With HSE, we obtain for BaGa2Te4 (No. 97) a calculated smallest direct gap of 1.58 eV.